double perovskite Y2CoMnO6; GGA-PBE; maximum local moment m_max: 2.47 μB; magnetisation μ0M: 0.00 T; energy of the lowest non-ferromagnetic order relative to the ferromagnetic state: -15 meV per magnetic atom
Pb2LuTaO6 [C2/c]; HSE; computed band gap Eg: 3.66 eV